DFT results

Compound & Symmetry & System & Functional & Remark & Result \\
\hline
Cs2KNiF6 & Fm-3m & - & PBEsol & - & density of states within about 0.2 eV of the Fermi level 0.534 states/eV per atom; spin polarisation near the Fermi level 100 %; largest spin moment on one atom 0.790 μB \\
orthorhombic titanium(II) telluride & Pnma & - & HSE06 & - & density of states within about 0.2 eV of the Fermi level 0.334 states/eV per atom \\
hexagonal MnCoGe(10-10) & P6_3/mmc & 10.4 Å film & HSE06 & - & density of states within about 0.2 eV of the Fermi level 0.307 states/eV per atom; spin polarisation near the Fermi level -4.31 %; largest spin moment on one atom 3.831 μB \\
Ti3RhPt2 & - & slab cut parallel to the (110) plane, about 8 Å thick ({110} on the underlying tetragonal axes), with Ni for the outermost Pt & r2SCAN & - & density of states within about 0.2 eV of the Fermi level 1.318 states/eV per atom \\
PtNiAl2 & - & (110) film, about 8 Å thick, with Ga for the outermost Al & HSE06 & doubtful & density of states within about 0.2 eV of the Fermi level 0.331 states/eV per atom \\
Ni2CuAl4 & R-3m & (11-20) surface, 10.1 Å film & rMS-RPBEl & - & density of states within about 0.2 eV of the Fermi level 0.363 states/eV per atom \\
tetragonal Ti5GeSb2(101) & I4/mcm & 11.5 Å film & LDA & - & density of states within about 0.2 eV of the Fermi level 1.156 states/eV per atom \\
tetragonal BaMn2Bi2(101) & I4/mmm & 12.9 Å film & PBEsol & not the ground state & density of states within about 0.2 eV of the Fermi level 0.597 states/eV per atom; spin polarisation near the Fermi level 55.39 %; largest spin moment on one atom 3.191 μB \\
tetragonal YTi2Ga2(100) & I4/mmm & 4.0 Å film & r2SCAN & - & density of states within about 0.2 eV of the Fermi level 0.712 states/eV per atom; spin polarisation near the Fermi level 30.50 %; largest spin moment on one atom 1.117 μB \\
Pt2Ag & - & slab cut parallel to the (11-20) plane, about 12 Å thick ({110} on the underlying cubic axes) & optPBE-vdW & - & density of states within about 0.2 eV of the Fermi level 1.143 states/eV per atom \\
V4C2PS & P-6m2 & - & rMS-RPBEl & - & density of states within about 0.2 eV of the Fermi level 0.534 states/eV per atom \\
monoclinic Zr6C5(110) & C2/m & 14.2 Å film & r2SCAN & - & density of states within about 0.2 eV of the Fermi level 0.378 states/eV per atom \\
monoclinic CrPtNi3(100) & C2/m & 19.0 Å film & r2SCAN & - & density of states within about 0.2 eV of the Fermi level 1.423 states/eV per atom \\
tetragonal VMo(101) & P4/nmm & 10.9 Å film & r2SCAN+D3(BJ)+SOC & - & density of states within about 0.2 eV of the Fermi level 0.856 states/eV per atom \\
hexagonal CoWP2(11-20) & P6_3/mmc & 4.9 Å film & N12 & doubtful & density of states within about 0.2 eV of the Fermi level 0.596 states/eV per atom \\
tetragonal Hf3Ru2Ni(110) & P4/mmm & 11.3 Å film & optPBE-vdW & - & density of states within about 0.2 eV of the Fermi level 0.777 states/eV per atom \\
tetragonal Mn2FePtNi2 & P4mm & - & EV93 & - & density of states within about 0.2 eV of the Fermi level 0.661 states/eV per atom; spin polarisation near the Fermi level -54.12 %; largest spin moment on one atom 3.697 μB \\
trigonal TaFeTe2 & P3m1 & two-dimensional (2D) nanosheet, 3 layers & PBEsol+SOC & - & density of states within about 0.2 eV of the Fermi level 0.557 states/eV per atom; largest spin moment on one atom 0.834 μB; largest orbital moment on one atom, in size 0.030 μB \\
tetragonal BaNbRhAs2(100) & I-4m2 & 12.2 Å film & WC & - & density of states within about 0.2 eV of the Fermi level 0.583 states/eV per atom \\
orthorhombic CoNi3Al3(010) & Imm2 & 8.8 Å film & r2SCAN & - & density of states within about 0.2 eV of the Fermi level 0.607 states/eV per atom; spin polarisation near the Fermi level -23.51 %; largest spin moment on one atom 1.867 μB \\
tetragonal MnFe3CoNi(110) & P4mm & 6.9 Å film & PBEsol & doubtful: the run may have ended in a false, metastable or unconverged electronic or spin state & density of states within about 0.2 eV of the Fermi level 1.389 states/eV per atom; spin polarisation near the Fermi level -33.19 % \\
tetragonal NbRhAl2(110) & P4/mmm & 10.4 Å film & r2SCAN & - & density of states within about 0.2 eV of the Fermi level 0.529 states/eV per atom \\
rock-salt americium monophosphide(001) & - & 14.0 Å film & r2SCAN & - & density of states within about 0.2 eV of the Fermi level 1.483 states/eV per atom; spin polarisation near the Fermi level 99.70 %; largest spin moment on one atom 6.267 μB \\
AlB2-type hafnium diboride & P6/mmm & - & LDA & - & density of states within about 0.2 eV of the Fermi level 0.104 states/eV per atom \\
trigonal In3PSb2(11-20) & P-3m1 & 6.0 Å film & PBEsol & - & density of states within about 0.2 eV of the Fermi level 0.464 states/eV per atom \\
trigonal HfZrVS6 & P312 & two-dimensional (2D) nanosheet, 1 layer & LDA & - & density of states within about 0.2 eV of the Fermi level 0.583 states/eV per atom; spin polarisation near the Fermi level 98.97 %; largest spin moment on one atom 0.930 μB \\
trigonal Hf3NbC2Si2(11-20) & P3m1 & 4.8 Å film & r2SCAN & - & density of states within about 0.2 eV of the Fermi level 0.636 states/eV per atom \\
monoclinic Hf6N5(110) & C2/m & 4.6 Å film & r2SCAN+rVV10 & - & density of states within about 0.2 eV of the Fermi level 0.536 states/eV per atom \\
Fe2Pt3Al & Cmmm & (010) surface, 5.8 Å film & rVV10+SOC & - & density of states within about 0.2 eV of the Fermi level 0.766 states/eV per atom; largest spin moment on one atom 3.047 μB; largest orbital moment on one atom, in size 0.076 μB \\
tetragonal Ca4Sb2N(100) & I4/mmm & 9.5 Å film & PBEsol & - & density of states within about 0.2 eV of the Fermi level 0.963 states/eV per atom \\
tetragonal VWPd4 & P4/mmm & - & r2SCAN+rVV10 & - & density of states within about 0.2 eV of the Fermi level 0.835 states/eV per atom \\
CrAl3 & P63/mmc & (0001) surface, 4.5 Å film & PBEsol & - & density of states within about 0.2 eV of the Fermi level 0.798 states/eV per atom; spin polarisation near the Fermi level 12.71 %; largest spin moment on one atom 2.149 μB; magnetocrystalline anisotropy (positive for an easy axis) 0.017 meV/atom; magnetocrystalline anisotropy per area of the film (positive for an easy axis) 0.088 mJ/m²; orbital moment of the most magnetic element 0.002 μB \\